DFT results

According to DFT-r2SCAN, ThPa2C2O3 (space group R3m) has a heat of formation of -2.4 eV/atom.
At the DFT-r2SCAN level, Ti47VCoGe47 (space group Pm) shows a heat of formation of -0.6 eV/atom.
At the r2SCANh level, Mg15Hf16GeN32 (space group P-4m2) shows a heat of formation of -1.6 eV/atom.
At the r2SCAN+rVV10 level, KVCl3 (space group P63/mmc) shows a heat of formation of -2.0 eV/atom. As measured, KVCl3 (phase not stated) has a formation enthalpy of -235.1 kcal/mol.
According to DFT-r2SCAN, Li2Rh2Pt2GeSi (space group P-4m2) has a heat of formation of -0.8 eV/atom.
At the DFT-r2SCAN level, Lu6Zr26C31 (space group Pm-3m) shows a heat of formation of -0.9 eV/atom.
At the DFT-r2SCAN level, NbGaAl (space group Imm2) shows a heat of formation of -0.2 eV/atom.
According to r2SCAN+rVV10, gold (space group R-3) has a heat of formation of 0.1 eV/atom.
At the r2SCAN+rVV10 level, Mg2InAsTe2 (space group P63mc) shows a heat of formation of -0.8 eV/atom.
At the DFT-r2SCAN level, Y5Al3C4 (space group P4/mbm) shows a heat of formation of -0.5 eV/atom.
At the DFT-HSE06 level, Mg4CdO5 (space group R-3m) shows a heat of formation of -2.4 eV/atom.
At the DFT-r2SCAN level, CaAu3Ta6Nb5O30 (space group R3) shows a heat of formation of -2.7 eV/atom.